DFT results

When InGaO<sub>3</sub> in R32 is calculated with LDA, the calculated smallest direct gap is 1.871 eV. When InGaO3 (β-Ga2O3 type, C2/m) is measured, the band gap is 3.3 eV (approximate). When MgZnPI in P3m1 is calculated with HSE06@PBE, the calculated smallest direct gap is 1.729 eV.